{"formula": "InGaZnO₄ in the amorphous phase", "case": "O atom (neighbours Ga at 1.84 Å (which has 4 O), In at 2.06 Å (4 O), In at 2.22 Å (6 O); 2.46 Å from the defect) at an O vacancy (charge +2; the missing O was bonded to 2 In and 1 Ga; nearest metals Ga at 2.1 Å, In at 2.5 Å, In at 2.5 Å, Ga at 2.6 Å and Ga at 3.3 Å)", "xc": "LAK ΔSCF on r2SCAN geometries", "remark": "not checked against measurements; a learned potential made the glass; without the cell's charged background, about 0.2 eV higher per unit of positive charge", "core-level O 1s binding-energy shift (relative to its element's mean in the defect-free film) [eV]": 0.36}